Calculated properties

Q: What does PBEsol give for Cu2Si (Fm-3m)?
A: The formation energy from the elements is 0.03 eV atom⁻¹.

Task: estimate the PET-OMAD-S (machine-learned potential) result for WVCN (Pmn21).
Answer: mean atomic volume 9.4 Å3/atom